r²SCAN+U predicts that monoclinic Ca$_3$Fe$_4$Mn$_4$O$_{24}$Sr$_5$ (Cm) has an occupation n_3d per Mn atom of 4.8, a DOS-weighted average of E − E$_F$ over occupied Mn 3d states of -4.10 eV, an occupation n_3d per Fe atom of 5.6, a DOS-weighted average of E − E$_F$ over occupied Fe 3d states of -5.87 eV, an occupation n_2p per O atom of 5.1 and a DOS-weighted average of E − E$_F$ over occupied O 2p states of -2.50 eV.
DFT-r2SCAN gives NiAs-type NiTe (P6$_3$/mmc) an absorption cross section per unit volume of a small sphere in water from 400 to 700 nm of 26 μm²/μm³ and an absorption cross section per unit volume of a small sphere in water from 700 to 1350 nm of 4.2 μm²/μm³.